DFT (r2SCAN) gives YAgZn2 in Fm-3m an absorption of a small sphere in water (400 to 700 nm) of 21 μm²/μm³ and an absorption of a small sphere in water (700 to 1350 nm) of 6.0 μm²/μm³.
r2SCAN+rVV10 gives Rb2Te2Se3 in C2/m an absorption of a small sphere in water (400 to 700 nm) of 27 μm²/μm³ and an absorption of a small sphere in water (700 to 1350 nm) of 4.1 μm²/μm³.
DFT (r2SCAN) predicts that Pd4Pt3Ga in C2/m has an absorption of a small sphere in water (400 to 700 nm) of 16 μm²/μm³ and an absorption of a small sphere in water (700 to 1350 nm) of 3.3 μm²/μm³.
DFT (r2SCAN) gives LaPt2Ga in Pnma an absorption of a small sphere in water (400 to 700 nm) of 14 μm²/μm³ and an absorption of a small sphere in water (700 to 1350 nm) of 5.0 μm²/μm³.